{"compound": "an As vacancy with added F near the interface of Al2O3 on Ga-terminated GaAs(001)", "system": "1.7 Å into the GaAs from interface 1, the upper cation-terminated (001) face of GaAs against Al2O3", "method": "HSE06", "remark": "one site in one model; its depth differs with its charge; this method missed its lab check", "isotropic Ga-69 hyperfine coupling constant of the atom with the largest spin density, charge state -1 [MHz]": 2416.0}
{"compound": "Ga on As's site near the interface of HfO2 on GaAs(110)", "system": "7.3 Å into the GaAs from interface 1, the upper (110) face of GaAs against HfO2, at a site bonded to 4 Ga", "method": "HSE06", "remark": "one site in one model; this method missed its lab check", "isotropic Ga-69 hyperfine coupling constant of the atom with the largest spin density, charge state +1 [MHz]": -79.1}